Simulation summary

Calculations on MgAs4 (P41212) with r²SCAN yield an electronic permittivity by r2SCAN of 11.38.